Calculated properties

| Formula | Symmetry | Case | Functional | Result |
|---|---|---|---|---|
| HfSiO4 | P-4m2 | - | DFT (r2SCAN) | calculated smallest direct gap 3.348 eV |
| LaBiAl2O6 | I-42m | - | HSE06@PBE | calculated smallest direct gap 4.158 eV |
| LiInTe2 | R3m | +1% equibiaxial strain in (0001) | DFT-PBE | mean in-plane stress, positive in tension 0.539 GPa |
| ZrHfCN | Cm | - | DFT (r2SCAN) | density 10.01 g/cm³; mean distance to the nearest neighbour 2.289 Å; lattice constant a 10.82 Å; lattice constant b 3.261 Å; lattice constant c 5.650 Å; β of the conventional cell 100.0 ° |